Simulation summary

Q: What does AM05 give for CdPbBi2 [P-4m2] (at 2 GPa)?
A: The calculated energy band gap is 0.00 eV.

Task: estimate the DFT-PBEsol result for In2GaN2As [Imm2].
Answer: calculated energy band gap 0.00 eV

Q: What does GFN1-xTB (tight binding) give for Ge3SiC [R3m] (-3% uniaxial strain along [0001])?
A: The calculated energy band gap is 0.00 eV.

Q: What does PBE+D3(BJ) give for Cu6SeS5 [P3m1] (at 3 GPa)?
A: The calculated energy band gap is 0.00 eV.